At the LDA level, CdZnO2 (space group P-4m2) shows a C44 of 37.68 GPa, a Poisson's ratio (Hill) of 0.420, an aggregate compressional wave velocity VP of 5.111 km/s, a vt (polycrystal) of 1.897 km/s and a Debye temperature derived from elastic moduli of 269.6 K. According to HSE06@PBE, Li3Te4TaO12 (space group P1) (biaxially strained by -0.75% in the (001) plane) has a calculated smallest direct gap of 4.370 eV.